Task: estimate the HSE06 on r2SCAN geometries result for a Zn atom (bonded to 4 O; to 5 O without the defect; 2.91 Å from the defect) at an O vacancy holding two H (charge +2; as one H on metal and a hydroxyl; the missing O was bonded to 2 In and 2 Zn; nearest metals In at 2.0 Å, In at 2.2 Å, Zn at 2.2 Å, Zn at 2.3 Å and Ga at 3.4 Å) in low-density amorphous structure of InGaZnO4 at 5.24 grams per cubic centimetre (remark: such values missed their lab check; a learned potential made the glass).
Answer: ⁶⁷Zn NMR quadrupolar coupling parameter C_Q -25.5 MHz